Computed values

Calculations on Ge1 Ta1 (P63/mmc, No. 194) with MACE-MPA-0 (machine-learned potential) yield a shear modulus (Hill average) of 15.92 GPa and a Young's modulus (Hill average) of 45.66 GPa.

With PBEsol, we obtain for ZrNbN2 (P4/mmm) (remark: doubtful: it includes the strain energy of another functional's geometry) an energy relative to the P3m1 structure of -459.2 meV/atom.

Calculations on ordered In0.25Ga0.5Al0.25Sb (P1, No. 1) (P1 order with 60% unlike pairs) with PBE yield a volume of 31.7 Å³ per atom.

Calculations on 1T-hafnium(IV) selenide with LDA yield a shear modulus (Hill average) of 33.40 GPa, a Young's modulus (Hill average) of 81.04 GPa, an elastic constant C11 of 132.0 GPa, an elastic constant C12 of 28.46 GPa, an elastic constant C13 of 15.75 GPa and an elastic constant C33 of 66.47 GPa.

Calculations on TaNb3P4 (Pmm2) with PBE yield a volume of 16.0 Å³ per atom.

Calculations on a sheet of SnCdSe2 with r2SCAN yield a computed smallest direct gap of 2.071 eV.

Calculations on ordered Sn0.375Si0.625 (Pm, No. 6) with optB86b-vdW yield a computed smallest direct gap of 0.323 eV.

With PBEsol+D3(BJ), we obtain for ordered In0.5Ga0.5S0.5Se0.5 (R3m, No. 160) a computed band gap of 0.68 eV.

With r2SCAN, we obtain for Zn2SnGeO6 (R3) (+1.5% biaxial strain in the (0001) plane, other dimensions held) (remark: doubtful) a hole mass (harmonic mean over directions) of 3.581 m_e.

With PBE+D3(BJ), we obtain for ZrTiCl8 (P2) a formation energy of -1.78 eV per atom.

With LDA, we obtain for C3 Si3 Sn2 (Cm, No. 8) (+0.75% uniaxial strain along [001]) a density of states within about 0.2 eV of the Fermi level of 0.146 states/eV per atom, an energy relative to the unstrained cell of 0.698 meV/atom and a uniaxial stress, positive in tension of 1.531 GPa.

With PBE, we obtain for hexagonal cadmium(II) sulfide a formation energy of -0.64 eV per atom. Experiment gives it a formation enthalpy of -161.9 kJ/mol (greenockite, 298.15 K).